{"formula": "an O vacancy with added 2 F near the interface of orthorhombic HfO2(100) on amorphous SiO2", "case": "0.3 Å into the orthorhombic HfO2 from interface 1", "xc": "DFT-HSE06", "remark": "one site in one model; not checked against measurements", "total detachment energy of 2 F to free atoms at unchanged charge state +2 [eV]": 5.74, "total detachment energy of 2 F to free atoms at unchanged charge state 0 [eV]": 10.35, "binding energy (positive if bound) relative to 2 free F atoms (Fermi level at the VBM of orthorhombic HfO2) [eV]": 5.74, "binding energy (positive if bound) relative to 2 free F atoms (Fermi level at mid-gap of orthorhombic HfO2) [eV]": 8.84, "binding energy (positive if bound) relative to 2 free F atoms (Fermi level at the CBM of orthorhombic HfO2) [eV]": 8.47}